Relaxed structures from a DFT study of these cases:
- N on Si's site with added H near the interface of Si3N4 on Si(001)
- N on Si's site near the interface of Si3N4 on Si(001)

They can include metastable forms and reference structures, such as a clean host or a free molecule. Learned potentials proposed many of the starting structures, and made any amorphous part.

A periodic cell (H19N73Si162, charge -2), relaxed in r2SCAN:
254
Lattice="11.5491 0 0 0 11.5491 0 0.5542 0.4135 28.1478" pbc="T T T"
N 6.872 3.53 0.021
Si 6.567 8.946 0.039
N 11.405 5.026 0.088
N 6.558 10.634 0.111
H 0.134 5.979 0.293
N 4.051 3.928 0.457
N 4.168 0.225 0.566
Si 9.719 0.45 0.801
Si 9.927 4.56 0.979
Si 9.724 8.462 0.967
Si 2.494 3.455 1.143
Si 5.655 3.796 1.213
Si 2.56 11.516 1.234
Si 2.842 7.717 1.332
Si 5.659 11.413 1.408
Si 5.236 7.827 1.553
Si 9.981 2.364 2.22
Si 2.153 5.656 2.349
Si 9.788 6.386 2.384
Si 5.911 5.802 2.521
Si 9.652 10.194 2.489
Si 6.012 1.915 2.58
Si 2.194 9.632 2.576
Si 2.288 1.8 2.705
Si 5.745 9.675 2.932
Si 8.057 2.154 3.738
Si 0.215 6.047 3.703
Si 0.224 2.142 3.792
Si 7.902 6.043 3.796
Si 0.133 9.873 3.767
Si 3.993 5.763 3.901
Si 7.853 9.834 3.97
Si 4.167 1.922 4.062
Si 3.87 9.724 4.227
Si 0.221 4.101 5.12
Si 7.966 4.069 5.141
Si 0.218 7.914 5.144
Si 0.206 0.212 5.196
Si 7.926 0.257 5.242
Si 4.081 3.918 5.317
Si 3.986 7.693 5.337
Si 7.9 7.876 5.279
Si 4.04 0.112 5.503
Si 9.877 4.049 6.537
Si 9.857 0.158 6.603
Si 2.099 4.019 6.585
Si 6.054 4.019 6.585
Si 2.059 7.835 6.639
Si 5.966 7.826 6.629
Si 9.887 7.842 6.573
Si 2.051 0.194 6.704
Si 6.045 0.177 6.703
Si 9.875 2.124 7.916
Si 2.089 2.141 8.013
Si 6.018 2.134 8.007
Si 2.1 5.917 7.991
Si 6.008 5.917 7.992
Si 9.888 5.934 7.972
Si 6.015 9.749 8
Si 2.115 9.761 8
Si 9.895 9.756 7.969
Si 4.053 2.146 9.339
Si 7.981 2.121 9.305
Si 4.047 5.928 9.331
Si 7.948 5.936 9.323
Si 7.964 9.704 9.319
Si 4.059 9.779 9.342
Si 0.185 2.127 9.374
Si 0.236 5.89 9.409
Si 0.245 9.771 9.419
Si 7.998 11.686 10.562
Si 0.302 0.214 10.735
Si 4.095 0.181 10.651
Si 4.066 4.049 10.749
Si 7.968 4.037 10.692
Si 4.049 7.839 10.719
Si 0.268 3.987 10.819
Si 0.224 7.816 10.778
Si 7.906 7.811 10.752
Si 6.092 0.225 11.877
Si 6.044 3.994 12.02
Si 9.87 11.677 11.979
Si 2.256 0.294 12.136
Si 9.857 4.056 12.107
Si 5.946 7.841 12.123
Si 9.827 7.783 12.126
Si 2.211 3.976 12.235
Si 2.158 7.848 12.154
Si 5.811 2.043 13.28
Si 9.846 2.054 13.297
Si 5.971 9.908 13.273
Si 9.812 9.763 13.366
Si 2.119 9.87 13.37
Si 5.975 5.864 13.478
Si 2.1 5.923 13.57
Si 9.82 5.917 13.613
Si 2.431 2.112 13.763
H 4.072 4.011 13.915
Si 7.814 2.015 14.449
Si 11.789 2.013 14.608
Si 4.062 10.178 14.624
Si 4.043 5.305 14.744
Si 7.856 9.752 14.671
Si 11.72 9.786 14.725
Si 7.817 5.859 14.932
Si 11.767 5.937 15.012
N 3.382 2.095 15.329
Si 4.079 8.256 15.892
Si 7.814 11.751 15.892
Si 7.826 3.72 16.032
Si 11.605 11.727 16.041
Si 3.847 0.524 16.056
Si 11.675 3.785 16.1
Si 7.709 7.895 16.153
Si 11.848 7.995 16.266
Si 3.804 3.46 16.445
H 9.591 9.797 17.15
Si 9.634 0.683 17.276
Si 9.747 3.152 17.26
Si 9.709 8.302 17.282
Si 5.944 11.774 17.304
Si 5.789 8.608 17.417
Si 2.401 8.73 17.383
Si 1.943 11.781 17.43
Si 6.114 3.173 17.584
Si 1.742 3.281 17.747
N 5.963 10.218 18.125
N 2.088 10.263 18.306
N 6.272 1.547 18.444
N 1.541 1.626 18.514
N 2.757 7.47 18.558
N 5.616 7.467 18.745
H 6.398 6.827 18.842
H 6.7 10.213 18.839
N 9.765 4.003 18.862
N 6.6 4.316 18.899
N 1.296 4.525 18.946
H 11.557 7.202 18.905
N 3.989 5.112 19.409
Si 4.162 6.853 19.384
Si 9.882 11.164 19.394
Si 1.336 7.359 19.525
N 11.092 9.902 19.457
Si 8.18 4.07 19.637
Si 9.79 8.716 19.588
Si 11.29 4.25 19.747
Si 1.205 10.156 19.806
Si 0.715 1.361 20.065
Si 5.335 4.295 20.142
N 8.704 10.074 20.107
Si 6.391 1.685 20.184
Si 2.443 4.909 20.238
N 10.605 0.857 20.273
H 9.986 1.645 20.429
N 7.788 2.63 20.605
N 1.592 8.742 20.576
N 5.071 2.699 20.674
N 0.452 2.925 20.658
N 1.72 6.344 20.803
N 1.536 11.54 20.843
H 3.973 10.242 20.869
N 9.276 7.768 20.982
H 6.12 8.699 20.996
N 8.356 5.058 21.061
N 4.139 7.168 21.18
N 10.921 5.078 21.264
N 5.976 0.566 21.493
Si 2.56 7.722 21.519
N 5.756 5.083 21.635
H 6.491 5.777 21.566
Si 8.328 9.221 21.58
Si 9.562 6.154 21.658
N 6.6 9.218 21.734
N 3.061 4.381 21.797
N 3.968 10.402 21.879
Si 11.221 3.502 22.038
Si 8.267 3.6 21.972
Si 4.867 1.798 22.133
Si 4.268 5.7 22.188
Si 2.628 11.478 22.223
Si 5.683 10.578 22.274
N 3.154 1.578 22.363
N 9.755 2.794 22.373
H 11.589 8.711 22.41
Si 2.485 3.112 22.816
H 11.024 11.564 22.793
N 11.305 7.979 23.051
N 2.41 8.072 23.114
N 0.8 3.051 23.211
N 8.95 9.544 23.22
N 9.269 6.423 23.401
N 7.966 3.818 23.698
N 8.213 0.947 23.848
N 5.43 2.032 23.8
Si 9.808 8.09 23.808
N 2.094 10.838 23.812
N 10.886 11.524 23.804
Si 9.084 2.426 23.889
N 4.211 5.938 23.902
Si 1.099 7.433 23.928
N 6.042 10.824 23.991
N 1.347 5.79 24.097
H 4.437 7.928 24.221
Si 9.221 11.082 24.162
Si 2.665 9.246 24.308
Si 6.578 0.883 24.427
N 3.068 3.525 24.361
H 0.584 5.274 24.522
Si 8.379 5.333 24.462
Si 2.819 5.199 24.735
N 4.299 8.819 24.69
Si 11.972 2.741 24.832
Si 0.792 11.536 24.769
N 7.031 6.303 24.878
Si 4.456 2.793 25.05
Si 5.485 5.637 25.005
N 10.261 2.517 25.058
N 1.405 8.43 25.327
Si 5.554 9.771 25.275
N 1.282 1.484 25.53
N 10.094 8.394 25.541
N 5.233 4.133 25.777
N 8.806 10.834 25.843
N 11.938 4.073 25.907
N 9.11 4.896 25.996
N 11.881 10.712 26.144
N 6.578 1.008 26.177
Si 10.293 3.725 26.237
N 3.922 1.727 26.302
N 6.983 8.837 26.277
Si 11.661 9.033 26.254
Si 8.82 9.222 26.343
Si 6.762 7.073 26.436
N 2.813 5.327 26.48
N 4.75 10.579 26.514
N 5.187 6.513 26.563
Si 2.305 1.711 26.933
Si 5.04 0.635 26.991
H 4.042 10.037 26.99
Si 8.005 11.934 27.02
Si 4.443 5.053 27.062
Si 1.417 4.567 27.157
H 10.222 3.255 27.618
Si 8.59 5.088 27.671
N 7.787 6.582 27.679
Si 12.002 11.069 27.823
N 9.042 1.313 27.897
N 2.063 3.174 27.935
H 3.016 8.314 28.048
N 11.609 9.239 28.022
N 2.046 11.875 27.989
H 7.768 2.976 28.117
H 8.378 7.313 28.065
N 8.85 8.999 28.056

A periodic cell (H19N73Si162, charge -1, net moment 1 μB), relaxed in r2SCAN:
254
Lattice="11.5491 0 0 0 11.5491 0 0.5542 0.4135 28.1478" pbc="T T T"
N 6.861 3.52 0.027
Si 6.565 8.938 0.042
N 11.398 5.018 0.094
N 6.554 10.626 0.12
H 0.113 5.975 0.297
N 4.04 3.923 0.466
N 4.156 0.208 0.572
Si 9.712 0.443 0.809
Si 9.919 4.541 0.979
Si 9.722 8.458 0.968
Si 2.481 3.449 1.15
Si 5.643 3.782 1.218
Si 2.546 11.505 1.239
Si 2.817 7.703 1.338
Si 5.644 11.396 1.416
Si 5.217 7.812 1.548
Si 9.964 2.348 2.23
Si 2.126 5.641 2.358
Si 9.767 6.367 2.381
Si 5.886 5.784 2.519
Si 9.633 10.179 2.496
Si 5.991 1.896 2.584
Si 2.162 9.616 2.585
Si 2.265 1.787 2.709
Si 5.719 9.653 2.936
Si 8.033 2.127 3.74
Si 0.178 6.016 3.714
Si 0.197 2.111 3.802
Si 7.875 6.013 3.784
Si 0.096 9.841 3.789
Si 3.967 5.737 3.902
Si 7.828 9.807 3.97
Si 4.142 1.895 4.066
Si 3.842 9.696 4.232
Si 7.927 4.04 5.136
Si 0.176 4.067 5.13
Si 0.159 0.184 5.214
Si 7.892 0.23 5.245
Si 0.156 7.874 5.166
Si 4.044 3.889 5.317
Si 3.946 7.66 5.34
Si 7.855 7.838 5.263
Si 4.002 0.083 5.507
Si 9.823 4.009 6.545
Si 9.804 0.132 6.63
Si 2.058 3.982 6.583
Si 6.016 3.983 6.582
Si 2.011 7.788 6.635
Si 5.934 7.782 6.622
Si 9.802 7.784 6.595
Si 6.009 0.138 6.704
Si 2.009 0.154 6.707
Si 2.034 2.104 8.009
Si 5.972 2.098 8.004
Si 9.805 2.106 7.953
Si 2.045 5.872 7.99
Si 5.967 5.874 7.99
Si 9.804 5.867 8.006
Si 2.054 9.711 7.988
Si 5.974 9.701 7.989
Si 9.799 9.706 7.972
Si 4.003 2.096 9.319
Si 4.003 5.889 9.309
Si 4.013 9.701 9.303
Si 7.898 2.096 9.354
Si 11.686 2.099 9.384
Si 7.863 5.846 9.383
Si 11.721 5.833 9.404
Si 7.881 9.677 9.367
Si 11.705 9.682 9.374
Si 4.011 11.65 10.585
Si 7.895 11.678 10.629
Si 11.696 11.669 10.644
Si 3.995 4.012 10.715
Si 4.008 7.781 10.711
Si 7.825 3.957 10.825
Si 11.752 3.958 10.849
Si 7.864 7.748 10.763
Si 11.718 7.749 10.767
Si 2.093 11.675 11.937
Si 5.943 11.694 11.911
Si 9.794 11.659 12.008
Si 9.789 4.004 12.146
Si 2.112 7.74 12.133
Si 5.907 7.733 12.117
Si 9.789 7.741 12.131
Si 2.185 3.92 12.22
Si 5.825 3.91 12.182
Si 2.067 9.78 13.307
Si 5.969 9.791 13.256
Si 5.581 1.892 13.438
Si 9.803 2.023 13.355
Si 9.792 9.728 13.365
Si 2.422 1.883 13.455
Si 5.851 5.831 13.602
Si 2.154 5.855 13.631
Si 9.791 5.884 13.618
N 4.006 1.519 14.272
Si 7.704 2.001 14.49
Si 4.039 9.992 14.535
Si 0.32 1.992 14.564
Si 7.849 9.731 14.672
Si 11.713 9.767 14.711
Si 7.793 5.83 14.943
Si 11.765 5.901 14.997
Si 4.011 5.944 15.17
H 3.922 3.126 15.604
Si 3.993 0.47 15.771
Si 4.103 8.22 15.947
Si 7.853 11.732 15.903
Si 11.638 11.731 16.006
Si 7.84 3.714 16.06
Si 11.748 3.762 16.079
Si 7.753 7.876 16.158
Si 11.845 7.974 16.246
Si 3.978 4.006 16.795
H 9.617 9.791 17.12
Si 5.968 0.279 17.246
Si 9.8 3.148 17.244
Si 2.017 0.33 17.301
Si 9.682 0.689 17.25
Si 9.74 8.302 17.299
Si 5.863 8.6 17.425
Si 2.373 8.726 17.373
Si 6.153 3.296 17.649
Si 1.819 3.387 17.746
N 5.894 10.249 18.054
N 2.177 10.331 18.192
N 6.228 1.606 18.417
N 1.659 1.695 18.448
N 2.791 7.488 18.547
N 9.819 4.019 18.842
N 5.657 7.511 18.774
H 6.442 6.882 18.916
H 11.592 7.239 18.917
H 6.529 10.26 18.858
N 6.665 4.395 18.955
N 1.336 4.596 18.957
Si 4.198 6.907 19.421
N 11.177 9.915 19.392
Si 9.958 11.173 19.355
N 4.037 5.173 19.462
Si 1.373 7.394 19.533
Si 8.244 4.093 19.643
Si 9.865 8.732 19.599
Si 11.336 4.279 19.744
Si 1.294 10.21 19.729
Si 0.811 1.404 20.004
N 8.802 10.096 20.116
N 10.702 0.892 20.177
Si 6.411 1.721 20.174
Si 5.394 4.359 20.196
H 10.075 1.675 20.327
Si 2.474 4.963 20.269
N 1.678 8.806 20.525
N 7.839 2.632 20.575
N 0.518 2.949 20.634
N 5.125 2.757 20.7
N 1.753 6.403 20.826
N 1.626 11.582 20.772
H 4.012 10.279 20.86
N 9.322 7.776 20.976
H 6.161 8.726 20.981
N 8.41 5.058 21.074
N 4.175 7.226 21.203
N 10.965 5.082 21.267
N 5.997 0.594 21.479
Si 2.598 7.79 21.522
H 6.532 5.836 21.638
Si 8.378 9.24 21.576
N 5.792 5.146 21.687
Si 9.608 6.163 21.672
N 6.647 9.259 21.702
N 3.09 4.422 21.814
N 4.002 10.421 21.873
Si 11.26 3.492 22.022
Si 8.317 3.589 21.963
Si 4.904 1.828 22.141
Si 4.289 5.748 22.217
Si 2.666 11.507 22.207
Si 5.718 10.602 22.269
N 3.189 1.607 22.351
N 9.798 2.77 22.357
H 11.597 8.777 22.476
Si 2.516 3.136 22.82
H 11.03 11.574 22.794
N 11.316 7.987 23.046
N 2.414 8.112 23.111
N 0.832 3.055 23.203
N 8.972 9.548 23.224
N 9.294 6.426 23.41
N 8.008 3.812 23.682
N 5.451 2.044 23.812
Si 9.823 8.092 23.82
N 2.108 10.866 23.793
N 10.898 11.528 23.805
N 8.231 0.95 23.853
Si 9.118 2.419 23.881
N 4.217 5.968 23.927
Si 1.115 7.451 23.927
N 6.064 10.835 23.987
N 1.364 5.809 24.097
H 4.435 7.933 24.234
Si 9.234 11.084 24.172
Si 2.677 9.276 24.311
Si 6.597 0.892 24.439
N 3.087 3.542 24.369
H 0.595 5.297 24.518
Si 8.396 5.326 24.463
Si 2.828 5.215 24.75
N 4.309 8.835 24.684
Si 11.998 2.755 24.826
Si 0.805 11.551 24.767
N 7.045 6.297 24.881
Si 5.496 5.643 25.019
N 10.29 2.519 25.05
Si 4.468 2.8 25.062
N 1.417 8.454 25.323
Si 5.569 9.778 25.271
N 1.299 1.495 25.529
N 10.105 8.4 25.548
N 5.242 4.14 25.79
N 11.953 4.09 25.898
N 8.813 10.836 25.85
N 9.113 4.878 26.001
N 11.89 10.725 26.142
N 6.584 1.009 26.187
Si 10.311 3.721 26.237
N 3.93 1.733 26.312
N 6.992 8.836 26.275
Si 11.669 9.045 26.255
Si 6.777 7.072 26.44
Si 8.826 9.223 26.35
N 2.818 5.338 26.493
N 4.758 10.583 26.508
N 5.201 6.517 26.576
Si 2.31 1.715 26.938
Si 5.042 0.634 26.998
H 4.051 10.034 26.98
Si 8.005 11.931 27.031
Si 4.447 5.059 27.075
Si 1.419 4.572 27.161
H 10.26 3.239 27.615
Si 8.585 5.071 27.674
N 7.8 6.575 27.683
Si 11.999 11.076 27.824
N 9.038 1.314 27.907
N 2.058 3.176 27.938
N 11.606 9.248 28.022
N 2.041 11.878 27.99
H 7.758 2.966 28.122
H 8.397 7.301 28.07
H 2.988 8.297 28.055
N 8.849 8.995 28.06

A periodic cell (H19N73Si162, charge -1, net moment 1 μB), relaxed in r2SCAN:
254
Lattice="11.5491 0 0 0 11.5491 0 0.5542 0.4135 28.1478" pbc="T T T"
N 6.869 3.529 0.024
Si 6.565 8.946 0.038
N 11.405 5.026 0.092
N 6.557 10.634 0.114
H 0.122 5.985 0.281
N 4.047 3.931 0.46
N 4.166 0.224 0.569
Si 9.718 0.451 0.799
Si 9.925 4.561 0.978
Si 9.721 8.464 0.968
Si 2.49 3.455 1.143
Si 5.651 3.797 1.213
Si 2.558 11.516 1.235
Si 2.837 7.719 1.331
Si 5.656 11.413 1.409
Si 5.231 7.829 1.553
Si 9.978 2.366 2.218
Si 2.146 5.659 2.349
Si 9.784 6.388 2.383
Si 5.906 5.805 2.52
Si 9.648 10.197 2.488
Si 6.008 1.916 2.579
Si 2.188 9.633 2.577
Si 2.284 1.802 2.705
Si 5.739 9.676 2.933
Si 8.054 2.158 3.734
Si 0.208 6.052 3.704
Si 0.219 2.146 3.789
Si 7.897 6.048 3.793
Si 0.126 9.877 3.767
Si 3.987 5.768 3.899
Si 7.848 9.837 3.968
Si 4.163 1.926 4.06
Si 3.864 9.728 4.226
Si 0.213 4.105 5.117
Si 7.96 4.073 5.136
Si 0.207 7.921 5.145
Si 0.199 0.217 5.193
Si 7.921 0.262 5.236
Si 4.074 3.922 5.313
Si 3.979 7.697 5.334
Si 7.893 7.882 5.277
Si 4.033 0.117 5.5
Si 9.868 4.055 6.533
Si 9.849 0.166 6.598
Si 2.092 4.026 6.579
Si 6.048 4.026 6.577
Si 2.052 7.842 6.634
Si 5.958 7.833 6.625
Si 9.875 7.853 6.579
Si 2.043 0.2 6.699
Si 6.039 0.181 6.696
Si 9.867 2.13 7.912
Si 2.077 2.148 8.005
Si 6.01 2.14 7.996
Si 2.09 5.924 7.982
Si 5.999 5.922 7.985
Si 9.883 5.94 7.968
Si 2.105 9.768 7.993
Si 6.005 9.756 7.995
Si 9.884 9.771 7.974
Si 7.968 2.131 9.297
Si 4.045 2.154 9.323
Si 4.036 5.941 9.319
Si 7.94 5.953 9.313
Si 7.948 9.718 9.323
Si 4.048 9.781 9.333
Si 11.726 2.132 9.37
Si 0.23 5.897 9.402
Si 0.239 9.774 9.416
Si 4.057 0.191 10.633
Si 7.984 0.158 10.569
Si 0.287 0.217 10.728
Si 7.974 4.05 10.676
Si 4.036 4.058 10.729
Si 4.038 7.846 10.715
Si 0.259 3.992 10.81
Si 0.218 7.819 10.772
Si 7.902 7.822 10.751
Si 6.042 0.183 11.865
Si 6.023 4.101 11.98
Si 9.859 11.672 11.979
Si 2.236 0.285 12.133
Si 9.853 4.07 12.105
Si 2.149 7.845 12.149
Si 9.824 7.787 12.122
Si 5.939 7.861 12.114
Si 2.197 3.978 12.231
Si 6.066 2.107 13.142
Si 9.874 2.059 13.275
Si 5.962 9.902 13.303
Si 9.81 9.761 13.367
Si 2.108 9.861 13.369
Si 5.976 5.913 13.496
Si 2.1 5.921 13.565
Si 9.826 5.925 13.613
Si 2.398 2.109 13.755
H 4.125 4.013 13.89
Si 7.9 2.023 14.518
Si 11.78 2.008 14.629
Si 4.044 10.145 14.634
Si 4.046 5.305 14.737
Si 7.862 9.748 14.675
Si 11.716 9.78 14.728
Si 7.829 5.875 14.933
Si 11.772 5.936 15.013
N 3.493 2.078 15.229
Si 4.078 8.225 15.899
Si 7.816 11.731 15.913
Si 3.85 0.512 16.044
Si 7.836 3.751 16.059
Si 11.678 3.789 16.107
Si 11.595 11.716 16.05
Si 7.715 7.898 16.164
Si 11.846 7.991 16.269
Si 3.828 3.439 16.413
H 9.6 9.797 17.142
Si 9.633 0.682 17.296
Si 9.754 3.155 17.274
Si 9.715 8.304 17.292
Si 5.937 11.771 17.312
Si 5.788 8.596 17.422
Si 2.399 8.716 17.386
Si 1.939 11.776 17.43
Si 6.122 3.167 17.595
Si 1.749 3.269 17.747
N 5.954 10.211 18.119
N 2.094 10.257 18.296
N 6.273 1.542 18.445
N 1.544 1.619 18.511
N 2.757 7.457 18.554
N 5.613 7.463 18.748
N 9.772 4 18.867
N 6.604 4.309 18.901
N 1.307 4.514 18.94
H 6.412 6.854 18.888
H 11.56 7.191 18.901
H 6.672 10.205 18.852
N 3.993 5.101 19.404
Si 4.162 6.843 19.387
Si 9.886 11.159 19.411
Si 1.337 7.349 19.527
N 11.098 9.9 19.454
Si 8.184 4.066 19.644
Si 9.793 8.715 19.598
Si 11.3 4.246 19.752
Si 1.212 10.151 19.806
Si 0.722 1.356 20.073
Si 5.337 4.289 20.148
N 8.708 10.071 20.114
Si 6.396 1.68 20.194
Si 2.45 4.899 20.241
N 10.612 0.856 20.278
H 9.993 1.641 20.453
N 7.794 2.625 20.606
N 1.599 8.734 20.568
N 5.074 2.692 20.676
N 0.461 2.922 20.66
N 1.724 6.335 20.802
N 1.546 11.534 20.838
H 3.978 10.241 20.871
N 9.275 7.763 20.981
H 6.115 8.684 21.011
N 8.361 5.053 21.064
N 4.139 7.159 21.179
N 10.926 5.074 21.264
N 5.979 0.559 21.495
Si 2.562 7.716 21.521
N 5.759 5.08 21.636
H 6.496 5.772 21.571
Si 8.328 9.215 21.589
Si 9.568 6.151 21.663
N 6.6 9.212 21.737
N 3.067 4.373 21.797
N 3.971 10.397 21.881
Si 11.225 3.498 22.042
Si 8.271 3.596 21.977
Si 4.868 1.792 22.138
Si 4.271 5.694 22.193
Si 2.633 11.473 22.228
Si 5.685 10.572 22.281
N 3.156 1.573 22.362
N 9.758 2.79 22.374
H 11.589 8.73 22.439
Si 2.488 3.107 22.821
H 11.024 11.561 22.796
N 11.303 7.973 23.049
N 2.408 8.07 23.113
N 0.803 3.046 23.213
N 8.952 9.539 23.224
N 9.272 6.418 23.404
N 7.969 3.813 23.699
N 8.214 0.943 23.849
N 5.431 2.029 23.802
Si 9.809 8.085 23.815
N 2.094 10.834 23.812
N 10.887 11.52 23.806
Si 9.086 2.421 23.892
N 4.213 5.936 23.904
Si 1.098 7.428 23.929
N 6.043 10.821 23.994
N 1.348 5.785 24.093
H 4.437 7.924 24.226
Si 9.222 11.079 24.166
Si 2.664 9.241 24.311
Si 6.579 0.88 24.431
N 3.07 3.523 24.364
H 0.586 5.27 24.522
Si 8.38 5.329 24.465
Si 2.819 5.197 24.737
N 4.298 8.816 24.691
Si 11.973 2.739 24.835
Si 0.793 11.534 24.771
N 7.032 6.301 24.88
Si 5.486 5.635 25.008
N 10.262 2.513 25.061
Si 4.457 2.791 25.054
N 1.403 8.427 25.326
Si 5.553 9.768 25.279
N 1.283 1.482 25.532
N 10.094 8.391 25.545
N 5.234 4.131 25.781
N 8.807 10.833 25.846
N 11.938 4.073 25.907
N 9.109 4.892 25.999
N 11.883 10.709 26.146
N 6.577 1.006 26.179
Si 10.293 3.723 26.24
N 3.922 1.726 26.305
N 6.982 8.836 26.279
Si 11.661 9.03 26.257
Si 8.819 9.221 26.346
Si 6.762 7.072 26.437
N 2.812 5.327 26.481
N 4.749 10.576 26.518
N 5.186 6.513 26.564
Si 2.305 1.711 26.934
Si 5.039 0.632 26.993
H 4.036 10.037 26.991
Si 8.004 11.934 27.022
Si 4.442 5.053 27.064
Si 1.415 4.567 27.158
H 10.227 3.255 27.622
Si 8.587 5.087 27.673
N 7.785 6.581 27.683
Si 12.002 11.068 27.824
N 9.039 1.315 27.899
N 2.061 3.175 27.938
H 3.009 8.314 28.048
N 11.608 9.238 28.026
N 2.043 11.876 27.992
H 7.764 2.975 28.119
H 8.378 7.312 28.067
N 8.848 8.998 28.059
